Within harmonic transition-state theory on optB88-vdW//rev-vdW-DF2, the fragmentation of adsorbed Ti(C2H5)(CH3)Cl2 into Ti(CH3)Cl2 and C2H5 adspecies on Al-terminated Al3Ti(110) (remark: the same calculation in rev-vdW-DF2 missed its lab check on barriers) is found to have a log10 of the forward rate constant in s⁻¹ (200 °C) of 7.9, a log10 of the forward rate constant in s⁻¹ (300 °C) of 9.0, a log10 of the forward rate constant in s⁻¹ (400 °C) of 9.8 and a log10 of the backward rate constant in s⁻¹ (300 °C, per site at unit coverages) of 9.7.
The etch step (*O)2ZrF2 + HF(g) + H2O(g) → (*O)ZrF3···*OH + H2O(g) (HF adding across the Zr-O back bond, with H2O as the proton's relay; once the site has reacted with 1 HF; Zr in place of the reacting Si atom; the site also has a dative bond to *OH) on α-cristobalite SiO2(101) surface with 4.9 single silanols/nm² (supercell cross-section 1.63 nm²) was studied in r2SCAN+rVV10 (remark: not checked against measurements), where its reaction energy (from the separated reactants to the separated products) equals -0.81 eV and its reaction energy (from the separated reactants to the separated products, at the best site found) equals -0.89 eV.